First-principles data

r²SCAN + SOC predicts that Ag2SnTeS2 (#44) (remark: The undoped crystal's own electrons and holes change the coefficient by 10 μV/K or more up to 10¹⁹ per cm³ at 600 K and up to 10¹⁹ at 900 K, and the second set's often at heavier doping and lower temperature too. Those values, of which some even have their sign reversed, hang on the gap, and on giving electrons and holes the same relaxation time. r2SCAN usually makes a gap too narrow. HSE06 gives these bands a gap of 0.94 eV) has an undoped electrical conductivity over relaxation time at 300 K of 0.0011 ×10¹⁸ per Ω m s, an undoped electrical conductivity over relaxation time at 600 K of 0.11 ×10¹⁸ per Ω m s and an undoped electrical conductivity over relaxation time at 900 K of 0.60 ×10¹⁸ per Ω m s.

r²SCAN + SOC predicts that wurtzite AlSb (P63mc) (remark: The undoped crystal's own electrons and holes change the coefficient by 10 μV/K or more up to 10¹⁸ per cm³ at 900 K, and the second set's often at heavier doping and lower temperature too. Those values hang on the gap, and on giving electrons and holes the same relaxation time. r2SCAN usually makes a gap too narrow. HSE06 gives these bands a gap of 1.42 eV) has an undoped electrical conductivity over relaxation time at 900 K of 0.0083 ×10¹⁸ per Ω m s.